First-principles data

With r2SCAN on HSE06 geometries, we obtain for the B_{C}–Ge_{Si} complex in 4H-SiC (P6_3mc) (4H polytype, charge 0, spin 1/2, on the hexagonal site of Si and the quasi-cubic site of C, about C1 symmetry, nucleus: C with 3 Si at 1.88 to 1.89 Å and 1 Ge at 1.99 Å, 3.16 Å from the atom with the most spin) (remark: in a test radical the isotropic part was over 25% off the all-electron value) a ¹³C isotropic hyperfine parameter a_iso of 22.0 MHz and a dipolar ¹³C hyperfine coupling constant T (A∥ = a_iso + 2T) of 12.1 MHz.
Calculations on the B_{C}–Ge_{C} complex in cubic C (Fd-3m) (charge 0, spin 1/2, about C3v symmetry, nucleus: C with 4 C at 1.53 to 1.54 Å, 3.69 Å from the atom with the most spin, mean of 3 alike) with r2SCAN on HSE06 geometries (remark: in a test radical the isotropic part was over 25% off the all-electron value) yield a ¹³C isotropic hyperfine parameter a_iso of 9.01 MHz and a dipolar ¹³C hyperfine coupling constant T (A∥ = a_iso + 2T) of 1.98 MHz.